Simulation summary

monoclinic HfO2(010) between TiN(001) electrodes with 3.7 more O per nm², Al on Ti's site (in the electrode's outer plane; nearest its centre are Al at 0.0 Å, O at 1.8 Å and N at 2.0 Å) in a stack | PBEsol on r2SCAN geometries (remark: atoms' shifts narrowly missed their lab check; one small model of the interface) | initial-state Ti 2p BE with the defect minus that without it, for one atom 3.0 Å from the defect center: 0.02 eV | defect-induced ΔEB(Ti 2p) (initial state, averaged over 3 atoms 3.1 Å from the defect center, lower of 2 distinct values there): 0.02 eV | defect-induced Ti 2p XPS binding energy shift in the initial-state approximation for the one atom of the higher-valued of 2 types located 3.1 Å from the center of the defect: 0.06 eV | initial-state Ti 2p BE with the defect minus that without it, for one atom 3.2 Å from the defect center: 0.04 eV | initial-state Hf 4f BE with the defect minus that without it, for one atom 3.2 Å from the defect center: -0.03 eV | initial-state O 1s BE with the defect minus that without it, for one atom 3.5 Å from the defect center: -0.01 eV